First-principles data

HCl at Al-terminated ZrAl₃(110) (D0₂₃ phase) by rev-vdW-DF2 => zero-point energy change on adsorption (ΔZPE) 0.01 eV, net atoms-in-molecules (AIM) charge of the adsorbate -0.11 e, ΔΦ upon adsorption (1 adsorbate per 1.47 nm²) 0.26 eV, harmonic ν_max of the adsorbate 2448 cm-1
Ru(C6H6)(chd) adsorbed on Al/Ru-terminated RuAl(110), chd: 1,3-cyclohexadiene by rev-vdW-DF2 => zero-point energy change on adsorption (ΔZPE) -0.05 eV, net atoms-in-molecules (AIM) charge of the adsorbate -0.20 e, ΔΦ upon adsorption (1 adsorbate per 1.77 nm²) -0.58 eV, harmonic ν_max of the adsorbate 3095 cm-1
HMe-amd adsorbed on Al-terminated NiAl(100), HMe-amd: N,N'-dimethylacetamidine by rev-vdW-DF2 => zero-point energy change on adsorption (ΔZPE) 0.06 eV, net atoms-in-molecules (AIM) charge of the adsorbate -1.70 e, ΔΦ upon adsorption (1 adsorbate per 1.0 nm²) -0.95 eV, harmonic ν_max of the adsorbate 3214 cm-1
CH₂CHNH₂* on Co/Si-terminated CoSi₂(110) by rev-vdW-DF2 => zero-point energy change on adsorption (ΔZPE) 0.08 eV, net atoms-in-molecules (AIM) charge of the adsorbate -1.07 e, ΔΦ upon adsorption (1 adsorbate per 1.21 nm²) -0.80 eV, harmonic ν_max of the adsorbate 3406 cm-1
CH3NC(CH3)NCH2 adsorbed on Al/Cu-terminated η2-CuAl(001) (axes b < c < a) by rev-vdW-DF2 => zero-point energy change on adsorption (ΔZPE) 0.07 eV, net atoms-in-molecules (AIM) charge of the adsorbate -1.60 e, ΔΦ upon adsorption (1 adsorbate per 1.23 nm²) -0.62 eV, harmonic ν_max of the adsorbate 3062 cm-1
N₂ on the (100) surface of iridium by rev-vdW-DF2 => zero-point energy change on adsorption (ΔZPE) 0.06 eV, net atoms-in-molecules (AIM) charge of the adsorbate -0.17 e, ΔΦ upon adsorption (1 adsorbate per 1.19 nm²) -0.04 eV, harmonic ν_max of the adsorbate 2150 cm-1
CH2CO adsorbed on Rh(100) by rev-vdW-DF2 => zero-point energy change on adsorption (ΔZPE) 0.08 eV, net atoms-in-molecules (AIM) charge of the adsorbate -0.55 e, ΔΦ upon adsorption (1 adsorbate per 1.16 nm²) -0.18 eV, harmonic ν_max of the adsorbate 3109 cm-1
CH₃C(CH₂)CH₃ adsorbate on Ni₂Al₃(10-11), Al-terminated by rev-vdW-DF2 => zero-point energy change on adsorption (ΔZPE) -0.01 eV, net atoms-in-molecules (AIM) charge of the adsorbate -1.36 e, ΔΦ upon adsorption (1 adsorbate per 1.21 nm²) 0.15 eV, harmonic ν_max of the adsorbate 2955 cm-1